{"formula": "amorphous oxide with a metal composition of In:Ga:Zn = 1:3:2", "case": "Ga atom (bonded to 4 O; 3.97 Å from the defect) at interstitial H (charge +1; as a hydroxyl; nearest metals Zn at 2.4 Å, Zn at 2.5 Å, In at 2.6 Å, Zn at 2.7 Å and Zn at 3.0 Å)", "xc": "LAK on r2SCAN geometries", "remark": "such values missed their lab check; a learned potential made the glass; the sign means little, as η is near 1", "gallium-71 quadrupolar coupling C_Q [MHz]": -17.4}
{"formula": "SiH4 on amorphous Ta2O5 with 4.7 OH/nm²", "case": "molecular adsorption, coverage 0.79 nm⁻²", "xc": "r2SCAN+rVV10", "remark": "one small patch, and a learned potential made the glass; the surface is metastable, as it has a lower form", "surface deformation energy [eV]": 0.02, "adsorbate deformation energy [eV]": 0.01, "interaction energy between the deformed adsorbate and the deformed surface [eV]": -0.41, "nonlocal dispersion contribution to the adsorption energy [eV]": -0.22, "adsorption-induced change in zero-point energy [eV]": 0.05, "highest adsorbate harmonic frequency [cm⁻¹]": 2266}
{"formula": "the gas-phase reaction HfCpCl3 + Si(OOH)(OSiH3)3 → Hf(OOSi(OSiH3)3)CpCl2 + HCl", "case": "second reactant: a molecular model of a hydroperoxide; surface modeled: silica", "xc": "transition-state theory with Eckart tunneling on r2SCAN-D4//ωB97X-D3(BJ)", "remark": "not checked against measurements; another of the model's groups binds in the highest saddle, which may lie too low; overstated, as the saddle lies below the reactants", "log10 of the high-pressure-limit rate constant (cm³ molecule⁻¹ s⁻¹) at 100 °C": -15.2, "log10 of the high-pressure-limit rate constant (cm³ molecule⁻¹ s⁻¹) at 200 °C": -15.8, "log10 of the high-pressure-limit rate constant (cm³ molecule⁻¹ s⁻¹) at 300 °C": -16.2, "log10 of the high-pressure-limit rate constant (cm³ molecule⁻¹ s⁻¹) at 400 °C": -16.4}
{"formula": "beta-silicon nitride", "case": "Si–H complex (Si_N–H_i), charge -1, spin 1/2, on the N site with 3 Si at a mean 1.74 Å, about C1 symmetry, nucleus: Si with 3 N at 1.71 to 1.79 Å and 1 Si at 2.14 Å, 2.14 Å from the atom with the most spin", "xc": "r2SCAN on HSE06 geometries", "remark": "this charge is never the stable one; the isotropic part lacks core polarization", "²⁹Si isotropic hyperfine coupling constant [MHz]": 25.6, "²⁹Si anisotropic hyperfine parameter b (with A∥ = a + 2b) [MHz]": -2.60}
{"formula": "amorphous ternary oxide containing indium and gallium in a mole ratio of 1 to 1", "case": "hydroxyl's O at interstitial H (charge +1)", "xc": "LAK ΔSCF on r2SCAN geometries", "remark": "a learned potential made the glass; without the cell's charged background, about 0.2 eV higher per unit of positive charge; some sites include a lasting rearrangement of the glass", "site-averaged O 1s CLS (16 sites, site BE minus mean O BE in the defect-free film) [eV]": 1.44, "O 1s BE shift vs. the defect-free film's O mean (lowest of 16 sites) [eV]": 0.66, "O 1s core-level binding energy shift relative to the O average in the defect-free film (maximum over 16 sites) [eV]": 2.25, "O 1s ⟨ΔEb⟩ over the 3 sites with bonds to 2 In (zero at the mean O binding energy of the film without defects) [eV]": 1.17, "ΔEB(O 1s) averaged over the 5 sites with a first coordination shell of 2 In and 1 Ga, measured from the mean O value in the film without defects [eV]": 1.68, "O 1s ⟨ΔEb⟩ over the 3 sites with bonds to 3 In (zero at the mean O binding energy of the film without defects) [eV]": 1.57}
{"formula": "α-quartz SiO2(0001) with 9.7 geminal silanols per nm²", "case": "reaction O-H* + HfCl4 → O-HfCl3* + HCl (first ligand exchange), slab model with a 1.44 nm² lateral cell", "xc": "r2SCAN+rVV10", "remark": "not checked against measurements", "E_ads before reaction (negative = bound) [eV]": -1.20, "reaction energy with both reactants and products at infinite separation [eV]": -0.32, "energy of the separated products relative to the separated reactants, at the best site found [eV]": -0.64, "reaction energy from separated reactants to adsorbed products, before desorption [eV]": -0.76, "product desorption energy [eV]": 0.44}
{"formula": "thermal ALD of NiSi2 on Si-terminated NiSi2(111) from Ni(CH2CHCH2)Cp, then SiH4", "case": "doses: 10 Pa for 2 s then 100 Pa for 10 s, with 5 s purges", "xc": "a mean-field microkinetic model on RPBE//rev-vdW-DF2 (worse than guessing on published processes)", "remark": "this model missed its lab check; growth from the precursor alone may be false; the model has no sink for the precursor's carbon, so any that stays limits growth; no growth of NiSi2, with solid C favoured; that may be false, as this functional puts deposition too far uphill; not yet steady", "net per-cycle Ni growth at 200 °C [atoms/nm²]": 0.0065, "net per-cycle Si growth at 200 °C [atoms/nm²]": 0.00, "net per-cycle Ni growth at 300 °C [atoms/nm²]": 0.00, "net per-cycle Si growth at 300 °C [atoms/nm²]": 0.00, "net per-cycle Ni growth at 400 °C [atoms/nm²]": 0.00, "net per-cycle Si growth at 400 °C [atoms/nm²]": 0.00}
{"formula": "monoclinic HfO2(-111) after chlorination, carrying 2.3 terminal Cl/nm² and 6.9 bridging Cl/nm²", "case": "etch step *HfCl3 + *O + HF(g) + H2O(g) → *HfCl3-F + *O-H + H2O(g) (HF splitting its H-F bond over HfCl3 and O, with H2O as the proton's relay), periodic surface cell, 1.31 nm² in area", "xc": "HSE06-D3(BJ)//r2SCAN+rVV10", "remark": "not checked against measurements; includes the strain of a crowded layer", "energy of the separated products relative to the separated reactants [eV]": 0.44, "E_rxn at the best site found, isolated reactants to isolated products [eV]": -0.28}
{"formula": "gaseous Ir(iPr-amd)⁻", "case": "doublet, rearranged, anion of: (N,N'-diisopropylacetamidinato)iridium", "xc": "ωB97M-V//ωB97X-D3(BJ)", "remark": "a ground state's spin is unsure", "change in electronic energy from doublet to quartet [eV]": 0.04}
{"formula": "amorphous InGaZnO4 (cooled at 270 K/ps)", "case": "O atom (bonded to 2 In and 1 Ga; 2.75 Å from the defect) at interstitial H (charge -1; as H on metal; nearest metals Ga at 1.7 Å, In at 2.0 Å, In at 2.7 Å, Ga at 3.1 Å and Ga at 3.1 Å)", "xc": "r²SCAN", "remark": "not checked against measurements; a learned potential made the glass; usually not the lowest form at this charge; without the cell's charged background, about 0.2 eV higher per unit of positive charge; with the core hole its sign may differ", "initial-state ΔBE(O 1s) vs. the O mean in the defect-free film [eV]": 0.31, "initial-state O 1s core-level binding energy shift relative to the same atom in the defect-free structure [eV]": 0.05}
{"formula": "amorphous WO3 with 4.1 OH per nm² (a model of tungsten's native oxide)", "case": "reaction O-H* + HfCl4 → O-HfCl3* + HCl at a full inhibitor layer of acetic acid (bound by AcOH + OH* → C2H3O2* + H2O; 3.4 per nm²), 1.46 nm² cell", "xc": "ωB97M-V//r2SCAN+rVV10", "remark": "not checked against measurements; from a constrained structure, not a true saddle; one patch of a glass that a learned potential made", "apparent barrier (transition state vs. separated reactants) [eV]": 0.21, "surface reaction barrier starting from the adsorbed state [eV]": 1.77, "change in transition-state energy on inhibition, inhibited minus uninhibited, most favourable site on each surface [eV]": 0.92}
{"formula": "5-layer stack of WS2 in AbA BcB CaC BcB AbA stacking", "case": "stacking order: bottom → top, anions: uppercase", "xc": "HSE06 on r2SCAN+rVV10 geometries", "remark": "not checked against measurements", "K-valley conduction band edge Ec relative to the vacuum level on the upper side [eV]": -3.799, "share of the CBM partial charge density in layer 1 from the bottom [%]": 50, "share of the CBM partial charge density in layer 2 from the bottom [%]": 0.00, "share of the CBM partial charge density in layer 3 from the bottom [%]": 0.00, "share of the CBM partial charge density in layer 4 from the bottom [%]": 0.00, "share of the CBM partial charge density in layer 5 from the bottom [%]": 50}
{"formula": "amorphous oxide with a metal composition of In:Ga:Zn = 1:1:2", "case": "Zn atom (bonded to 4 O and 1 H; to 4 O without the defect; 1.83 Å from the defect) at interstitial H (charge -1; as H on metal; nearest metals Zn at 1.7 Å, Zn at 1.8 Å, Ga at 2.2 Å, Zn at 2.9 Å and Zn at 3.1 Å)", "xc": "HSE06 on r2SCAN geometries", "remark": "such values missed their lab check; a learned potential made the glass; usually not the lowest form at this charge; includes a lasting rearrangement of the glass", "nuclear quadrupole coupling constant C_Q of ⁶⁷Zn [MHz]": 27.2}
{"formula": "the reaction CH2CHCHCHCHCHCC* → CHCHCHCC* + CH2CHCH* on Cu(111)", "xc": "rev-vdW-DF2", "remark": "this method missed its lab check", "energy barrier for the surface reaction from the adsorbed initial state [eV]": 1.67}
{"formula": "wurtzite GaN with compensating vacancies on 4.17% of the cation sites and compensating vacancies on 4.17% of the N sites", "case": "stress-free, Ga46N46 cell, single domain", "xc": "PBEsol", "remark": "not checked against measurements", "e33 [C/m2]": 0.52, "e31 [C/m2]": -0.72, "e15 [C/m2]": -0.28, "effective piezoelectric stress coefficient e31,f of a clamped film [C/m2]": -0.85}
{"formula": "ZnCl* + * → Zn* + Cl* on Ir(111), with * a surface site", "xc": "optB88-vdW//rev-vdW-DF2", "remark": "the same calculation in rev-vdW-DF2 missed its lab check", "energy barrier for the surface reaction from the adsorbed initial state [eV]": 0.50}
{"formula": "gas-phase dissociative ionization e⁻ + InMe(nPr) → InMe⁺ + nPr + 2 e⁻", "xc": "ωB97M-V//ωB97X-D3(BJ)", "remark": "not checked against measurements", "thermochemical onset at 0 K [eV]": 8.34}
{"formula": "dissociation of adsorbed cyclo[CCHCH(O)CHCH] into cyclo[CCCH(O)CHCH]* and H* on Ru(10-11)", "xc": "RPBE//rev-vdW-DF2", "remark": "not checked against measurements", "reaction energy E_rxn, non-interacting separate adsorbates [eV]": 0.33}
{"formula": "c-indium oxide", "case": "Ru replacing In, charge +2, spin 3/2, on the In site with 6 O at a mean 2.18 Å, about S6 symmetry, nucleus: O with 4 In at 2.10 to 2.26 Å, 4.04 Å from the atom with the most spin, mean of 6 alike", "xc": "PBEsol on HSE06 geometries", "¹⁷O A_iso [MHz]": -2.56, "anisotropic part b of the ¹⁷O hyperfine interaction (A∥ = a_iso + 2b) [MHz]": -0.92, "CQ(¹⁷O) [MHz]": -1.55, "spin-up minus spin-down electron count in the atom's Voronoi cell [electrons]": 0.033}
{"formula": "gas-phase reaction Cr(acnac)3 → Cr(acnac)2 + acnac", "case": "acnac: 4-methylamino-3-penten-2-onato", "xc": "PBE0-D3(BJ)", "Cr-N bond distance to the departing ligand in the reactant complex [Å]": 2.051, "Cr-O bond distance to the departing ligand in the reactant complex [Å]": 1.959, "total Wiberg-Mayer bond order to the leaving ligand": 0.81, "net Bader charge on the leaving group in the reactant [e]": -0.63, "non-ZPE-corrected dissociation energy to fragments in their unrelaxed geometries [kJ mol⁻¹]": 490}
{"formula": "wurtzite AlN with Be on 12.5% of the cation sites and Zr on 12.5% of the cation sites", "case": "stress-free, one quasi-random Al36Be6Zr6N48 cell, single domain", "xc": "r2SCAN+rVV10", "remark": "this method missed its lab check; linear only in small strains", "d31 [pm/V]": -3.2, "d15 [pm/V]": -2.1}
{"formula": "proton dissociation step [In(C5H7O2)(H2O)4]^2+ <=> [In(C5H7O2)(OH)(H2O)3]^+ + H^+ in water", "case": "ligand, in any protonation state: acetylacetonate", "xc": "LC-ωPBE-D3(BJ)/SMD//B3LYP-D4 with no outer waters and a literature proton hydration energy", "remark": "the same calculation in ωB97M-V/SMD missed its lab check; the method's mean absolute error on like measurements is 4.1 log units; a structure keeps a stray imaginary mode", "pKa value at 25 °C": 2.8}
{"formula": "silicon-I", "case": "Ag–H complex (Ag_Si–H_i), charge -1, spin 1/2, about Cs symmetry, nucleus: Si with 4 Si at 2.36 to 2.37 Å, 2.36 Å from the atom with the most spin, mean of 2 alike", "xc": "HSE06", "remark": "not fully relaxed; the isotropic part lacks core polarization", "²⁹Si isotropic hyperfine coupling constant [MHz]": -17.4, "²⁹Si anisotropic hyperfine parameter b (with A∥ = a + 2b) [MHz]": -3.71}
{"formula": "isolated neutral Pb–Bi atom pair", "case": "lowest unrestricted SCF solution located", "xc": "scalar-relativistic PBE0", "remark": "unlike r2SCAN's", "number of spin-up minus spin-down electrons with the atoms 0.9 Å apart": 3}